| crystal | symmetry | case | theory | longitudinal modulus, as AMSET was given it [GPa] |
|---|---|---|---|---|
| La3BiO7 | Cmcm | - | strained cells' stresses (r2SCAN) | 222 |
| CdZnGe2P4 | I-4, tetragonal | temperature: 300, carriers: holes, doping: 19 | DFT (r2SCAN) | 140 |